{"formula": "ordered InTe0.5Se0.25S0.25", "sg": "R3m", "case": "point defect Al(In) (site 1 of 4), site fraction 1/16", "xc": "r²SCANh", "calculated largest eigenvalue gap in the neighborhood of the Fermi level [eV]": 1.126, "calculated energy of the lowest unoccupied state relative to the highest occupied state [eV]": 1.126}
{"formula": "Cu2SbTe3", "sg": "Cc", "case": "(010) surface, 22.0 Å film", "xc": "r2SCAN", "electronic DOS in a window of about ±0.2 eV centered on the Fermi energy [states/eV per atom]": 0.511}
{"formula": "BiSb5Te8", "sg": "Immm", "xc": "r2SCAN", "remark": "doubtful: the k-mesh, or the interpolation on it, may be too coarse", "unit-cell parameter a [Å]": 8.769, "unit cell dimension b [Å]": 8.865, "c-axis lattice parameter [Å]": 12.26}
{"formula": "La6PtSe5", "sg": "C2/m", "case": "point defect V(Se)⁰ (site 3 of 3), pure-element reservoirs, 36-atom supercell", "xc": "r2SCAN", "E_f [eV]": 5.21}
{"formula": "BaIrRhSn2", "sg": "I-4m2", "xc": "HSE06", "calculated bandgap [eV]": 0.00}
{"formula": "L10 AlMn", "xc": "r²SCAN+rVV10", "electronic DOS in a window of about ±0.4 eV centered on the Fermi energy [states/eV per atom]": 0.515, "degree of spin polarisation around EF [%]": -41.39, "largest atomic spin magnetic moment [μB]": 2.826, "experiment": "AlMn (τ, P4/mmm): ordered moment 1.94 μB (for Mn)"}
{"formula": "PtSr2Zn7", "sg": "P-4m2", "case": "point defect V(Zn)⁰ (site 5 of 5), 30-atom host supercell", "xc": "TASK", "electronic DOS in a window of about ±0.4 eV centered on the Fermi energy [states/eV per atom]": 0.375}
{"formula": "Al3GaMn3O12Y", "sg": "R-3", "xc": "HSE06", "remark": "not the ground state", "net magnetic moment μ [μB/atom]": 0.60}
{"formula": "AuNi", "sg": "P4/nmm", "xc": "PBEsol", "net magnetic moment μ [μB/atom]": 0.22}
{"formula": "GaGeSbSe", "case": "point defect Au(Ge) in a sheet, site fraction 1/9", "xc": "HSE06", "largest atomic spin magnetic moment [μB]": 0.160}
{"formula": "Al3As2Sb", "sg": "Pm", "case": "point defect V(As)⁰ (site 1 of 4), 48-atom host supercell", "xc": "HSE06", "calculated energy of the lowest unoccupied state relative to the highest occupied state [eV]": 0.163, "largest atomic spin magnetic moment [μB]": 0.114}
{"formula": "ordered Mg0.4Zn0.6S0.8Se0.2 (100)", "sg": "I-4m2", "case": "3.9 Å thick film", "xc": "optPBE-vdW", "calculated minimum direct energy gap [eV]": 2.673}